Computed values

We ran PBEsol, with HSE06's band energies on orthorhombic Sr2Si [Pnma] (carriers: both) and found that its electron mobility along the highest-mobility axis (full matrix elements) is 420 cm2/V·s, its μ(m*_DOS/m0)^(3/2) for electrons is 46 cm2/V·s, its electron transport lifetime τtr is 39 fs, its magnitude of the thermoelectric power α for electron doping of 10¹⁸ cm⁻³ within that model is 320 uV/K, its share of electron resistivity from LA and TA phonon scattering (nearest 5%) is 5 % and its HSE06 electron DOS effective mass is 0.33 m_0. We ran TASK on rhombohedral GaGeSe [#166] and found that its computed energy difference ΔEg between the smallest direct and fundamental band gaps in TASK is 0.00 eV. When tetragonal AgMg2GaS4 [#121] is calculated with Boltzmann equation in r²SCAN+rVV10, the r2SCAN BTE coherent share of κ_lat at 300 K is 4.57 %, the ratio of maximum to minimum directional lattice thermal conductivity at 300 K from the Boltzmann transport equation with the r2SCAN functional is 1.23, the lowest principal lattice thermal conductivity at 300 K from the phonon Boltzmann equation with r2SCAN force constants is 2.96 W m⁻¹ K⁻¹, the mean ratio of phonon line width to phonon frequency at 300 K (DFT-BTE, r2SCAN) is 1.95 % and the isotropic average of the lattice thermal conductivity tensor at 300 K (Boltzmann transport, r2SCAN meta-GGA) is 3.40 W m⁻¹ K⁻¹. When monoclinic AgSbS2 [#15] is calculated with HSE06, on the structure from r²SCAN+rVV10, of the electrons alone, at long wavelengths, the birefringence Δn calculated with HSE06 is 0.365 and the refractive index n (HSE06) is 2.895. In the lab, AgSbS2 (C2/c) shows a size of the birefringence of 0.45 (miargyrite, at 589 nm).